{"compound": "TlAg3Se2", "space_group": "#12", "system": "(001)-plane biaxial strain: -2.4%", "method": "WC", "remark": "doubtful: the gap is so narrow that the bands may be inverted", "hole mass (harmonic mean over directions) [m_e]": 0.244}
{"compound": "Sc2SnHfO6", "space_group": "#148", "system": "at 3 GPa", "method": "HSE06", "calculated smallest direct gap [eV]": 3.571}
{"compound": "Ag2Li3F5", "space_group": "#139", "system": "at 4.5 GPa", "method": "PBEsol", "remark": "doubtful", "density of states within about 0.2 eV of the Fermi level [states/eV per atom]": 0.225}
{"compound": "Li3AlH6", "space_group": "#148", "system": "+3% strain along the [0001] axis, no transverse cell relaxation", "method": "PBE+D3(BJ)", "mean electron mass [electron masses]": 0.63}
{"compound": "Pt3NiGeSi3", "space_group": "Pm", "method": "r²SCAN", "volume [Å³ per atom]": 14.7}
{"compound": "AgNaO", "space_group": "P4/nmm", "method": "LDA", "calculated band gap [eV]": 0.00}
{"compound": "Pt2Co3AgAl6", "space_group": "#164", "method": "SCAN", "remark": "doubtful: it includes the strain energy of another functional's geometry", "energy of formation [eV per atom]": -0.81}
{"compound": "Cr3RuAs4", "space_group": "P2/m", "method": "rev-vdW-DF2", "remark": "doubtful: it includes the strain energy of another functional's geometry", "energy of formation [eV per atom]": -0.10}